## bare α-Al2O3(0001), ligand transfer O* + CF4 → O-CF3* + F*, which hands F to a top Al atom (originally bonded to 3 O), 1.37 nm² cell
rev-vdW-DF2//r2SCAN+rVV10 results
remark: not checked against measurements; other bonds change too
reverse barrier: 3.73 eV

## Sn-doped 3C-SiC (F-43m) with 6.25% of the Si sites substituted (3.0×10²¹ cm⁻³), without spin-orbit coupling, periodic arrangement of neutral dopant atoms, undoped bulk r2SCAN cell dimensions
TASK on r2SCAN geometries results
remark: the same calculation in HSE06 missed its lab check
calculated change in the band gap on doping (between the host-like band edges): 0.010 eV

## BN (F-43m), interstitial Cu, charge +1
r2SCAN results
on-site force constant of Cu (softest direction): 5.3 eV/Å²
on-site force constant of Cu (intermediate direction): 44.1 eV/Å²
on-site force constant of Cu (stiffest direction): 44.1 eV/Å²

## an extra Bi atom in amorphous Ti42C17N41, relaxed from the largest voids, mean over sites
RPBE on r2SCAN geometries results
remark: the same calculation in r2SCAN missed its lab check; a learned potential made the glass; the glass settled further at some sites; single hops understate the barrier to diffusion
barrier of the easiest single hop: 1.75 eV
solution energy at the easiest hop's saddle (against bulk Bi): 3.69 eV

## gaseous Hf(CH2tBu)Cl3, name: trichloro(neopentyl)hafnium
binary-encounter-Bethe (BEB) theory on Hartree-Fock orbitals with an ωB97M-V threshold results
remark: not checked against measurements; Hartree-Fock's electronic state may differ from DFT's
total electron-impact ionization cross section at 70 eV: 25.2 Å²
total electron-impact ionization cross section at 100 eV: 24.5 Å²
total electron-impact ionization cross section at 200 eV: 19.4 Å²
total electron-impact ionization cross section at 500 eV: 11.3 Å²
total electron-impact ionization cross section at 1000 eV: 6.81 Å²

## monoclinic As₂Se₃ (P2₁/c, monoclinic), point defect Cuᵢ, under the most favourable growth conditions for the dopant, Δμ_Cu = -0.22 eV relative to the elemental phase
r2SCAN+rVV10 with HSE06 band edges results
remark: a lower state may be missing; not checked against measurements
formation energy with Fermi level at valence band top (charge +2): -0.49 eV
formation energy with Fermi level at valence band top (charge +1): -0.49 eV
formation energy with Fermi level at valence band top (charge -1): 2.72 eV
formation energy with Fermi level in mid gap: 0.51 eV

## the reaction Al(CH3CH(CH2)CH3)2(acac)* → Al(CH3CH(CH2)CH3)(acac)* + CH3CH(CH2)CH3* on Al/Ir-terminated IrAl(110), acac: acetylacetonate
rev-vdW-DF2 results
remark: this method puts whole depositions too far uphill
reaction energy (each species adsorbed separately): -1.04 eV

## the gas-phase dissociative ionization e⁻ + HfF2(NMe2)2 → HfF2(NMe2)⁺ + NMe2 + 2 e⁻
ωB97M-V//ωB97X-D3(BJ) results
remark: not checked against measurements
thermochemical threshold energy at 0 K: 10.85 eV

## amorphous SiO₂ bearing 4.1 silicon-bound CH₃ groups per square nanometer, In atom (in C2H6In; bonded to 2 C, and to O of the surface) of reacted InMe3 (split into C2H6In (on O) and CH3 (on Si)), coverage 0.69 × 10¹⁴ cm⁻²
PBEsol ΔSCF on r2SCAN+rVV10 geometries results
remark: its lab check passed, but had no case like this; one small patch, and a learned potential made the glass; its calibration, in a metal, may not carry over; other products may be lower
core-level In 3d5/2 binding energy (from the vacuum level of the adsorbate-free surface, calibrated to one measured line): 450.48 eV

## amorphous InGaO_x (In/Ga = 2/1), O atom (bonded to 3 In at 2.07 to 2.10 Å), defect-free, melt-quenched sample 2
r2SCAN with semicore states results
remark: such values missed their lab check; a learned potential made the glass
quadrupole coupling C_Q of ¹⁷O: 3.18 MHz

## an O vacancy near the interface of amorphous Al2O3 on amorphous In3GaZn2O8, 3.2 Å into the amorphous Al2O3 from interface 1, at a site bonded to 3 Al
HSE06 results
remark: one site in one model; not converged with the cell's size; a lower structure may be missing; this method missed its lab check
effective correlation energy U (charge +1): -1.74 eV

## aqueous cleavage of the Si-N bond of Si(NH2)-NH at a corner of the cage Si4(NH)6, whose other corners bear H (a cluster model of silicon nitride) by acid hydrolysis with H3O⁺, 3 added explicit waters, c(etchant) = 1 mol/L, along the associative path
ωB97M-V/SMD//B3LYP-D4 results
remark: this method missed its lab check
electronic energy of the reactant complex relative to the separated reactants: -84.1 kJ/mol
electronic energy of the first transition state relative to the separated reactants (Si-O forms): -77.8 kJ/mol
electronic energy of the intermediate relative to the separated reactants (adduct): -98.3 kJ/mol
electronic energy of the second transition state relative to the separated reactants (Si-N breaks): -88.8 kJ/mol
electronic energy of the product complex relative to the separated reactants: -224.4 kJ/mol